DFT results

Task: estimate the r²SCAN result for Na2Li2Zn2Se3S (Cm).
Answer: εs 9.9

Task: estimate the PBEsol result for vacancy-ordered double perovskite rubidium hexachlorostannate.
Answer: εs 7.8

Q: What does r²SCAN give for Ag2RbPS4 (No. 121) (lattice fixed to that of Na2RbPS4)?
A: The εs is 13.8.

Task: estimate the PBEsol result for tetragonal scheelite BVO.
Answer: εs 52.3
Experiment gives BiVO4 (C2/c) a static permittivity of 68 (ceramic, microwave frequency).

Task: estimate the r2SCAN+D3(BJ) result for NaAgF4 (No. 140).
Answer: εs 5.1

Task: estimate the PBEsol result for ordered MgSe0.4Te0.6 (No. 119) (lattice fixed to that of Mg5S2Te3).
Answer: εs 7.5

Q: What does r2SCAN+D3(BJ)-ATM give for strontium orthogermanate (No. 139)?
A: The εs is 15.1.

Q: What does r²SCAN give for ordered Li0.5Na0.5Cl (No. 122)?
A: The εs is 4.1.